Within the relaxation of a second structure type (r2SCAN), fluorite-type PtGa2 [Fm-3m] is found to have a DFT bandgap difference (rutile-type minus original structure) of 0.00 eV and a ΔV/V_initial (initial phase → rutile phase) of 18.2 %.